{"formula": "beta-cristobalite SiO2", "sg": "I-42d", "case": "(100) in-plane biaxial strain of +3%", "xc": "DFT-PBEsol", "strain energy Es [meV atom⁻¹]": 7.696, "average in-plane stress (tensile positive) [GPa]": 2.760}
{"formula": "Pd5Ta", "sg": "Cmmm", "case": "(010) in-plane biaxial strain of +1.6%", "xc": "MACE-MPA-0 (machine-learned potential)", "strain energy Es [meV atom⁻¹]": 5.626, "average in-plane stress (tensile positive) [GPa]": 3.468}
{"formula": "SiGe3", "sg": "R3m", "case": "-1.5% biaxial strain in the (0001) plane", "xc": "r²SCAN+rVV10", "strain energy Es [meV atom⁻¹]": 6.293, "average in-plane stress (tensile positive) [GPa]": -3.159}
{"formula": "Ti2Ta2GeSi", "sg": "P4mm", "case": "shear strain of +0.75% between the [110] and [001] directions", "xc": "PET-OMAD-S (machine-learned potential)", "strain energy Es [meV atom⁻¹]": 0.157, "shearing stress [GPa]": 0.424}